Calculated properties

We ran r2SCAN on KRbMnF₅ in Pmmm, #47 and found that its E_form is -3.02 eV atom⁻¹.

When Ti₂In in P6₃/mmc, #194 is calculated with PBEsol, the E_form is -0.16 eV atom⁻¹.

When Ba₂Ag₆In in P3̄m1, #164 is calculated with HSE06, the E_form is -0.20 eV atom⁻¹.

When Y₄BiP₃S₄ in I4̄2m, #121 is calculated with r2SCAN+D3(BJ)-ATM, the E_form is -1.76 eV atom⁻¹.

We ran optB88-vdW on ordered Sn₀.₂₅Ge₀.₇₅ in Cmcm, #63 and found that its E_form is 0.02 eV atom⁻¹.

We ran r2SCAN+rVV10 on CoRh₃Te₄Br₄ in R3m, #160 and found that its E_form is -0.58 eV atom⁻¹.

We ran PBEsol on Rb2CdPb in Cmcm and found that its E_form is -0.15 eV atom⁻¹.

When Mg3SiO in Imma is calculated with vdW-DF2, the E_form is -1.12 eV atom⁻¹.

When LaAlSi₂ in P3̄m1, #164 is calculated with rev-vdW-DF2 (remark: doubtful: it includes the strain energy of another functional's geometry), the E_form is -0.51 eV atom⁻¹.

We ran PBEsol on cobalt monoaluminide in P2₁3, #198 and found that its E_form is -0.41 eV atom⁻¹. As measured, CoAl (Pm-3m) has a formation enthalpy of -26.4 kcal/mol, or -0.572 eV/atom (298 K).

When Cs3PtO4 in I4/mmm is calculated with PBEsol, the E_form is -1.07 eV atom⁻¹.

When Ag4HgGe2S7 in Cc is calculated with HSE06 (remark: doubtful: it includes the strain energy of another functional's geometry), the E_form is -0.32 eV atom⁻¹.

When Nb2Mo8CuPtAl4 in Cm is calculated with r2SCAN, the E_form is -0.18 eV atom⁻¹.

We ran r2SCAN on Ba₂WO₅ in Pnma, #62 and found that its E_form is -2.95 eV atom⁻¹.

When Sc₄Au₃In in R3̄m, #166 is calculated with SOGGA (remark: doubtful: it includes the strain energy of another functional's geometry), the E_form is -0.71 eV atom⁻¹.

We ran HSE06 on IrCo₂NiGa₄ in R3̄m, #166 (remark: doubtful: it includes the strain energy of another functional's geometry) and found that its E_form is -0.43 eV atom⁻¹.